{"formula": "a-InGaZnO4 at a low density of 5.24 g/cm³", "case": "O atom (bonded to 1 In and 2 Ga; to 2 In and 2 Ga without the defect; 3.15 Å from the defect) at an O vacancy (charge +2; the missing O was bonded to 2 In and 2 Zn; nearest metals Zn at 2.3 Å, In at 2.5 Å, Zn at 3.1 Å, Ga at 3.3 Å and In at 3.3 Å)", "xc": "LAK on r2SCAN geometries", "remark": "such values missed their lab check; a learned potential made the glass", "¹⁷O QCC (C_Q) [MHz]": 2.81}
{"formula": "decomposition of surface-bound CH3CH2OH to surface-bound CH3CH2O and hydrogen adatom on Cu(111)", "xc": "RPBE//rev-vdW-DF2", "remark": "the reactant is unbound in this method, so this means little", "activation energy from the adsorbed reactant [eV]": 1.31}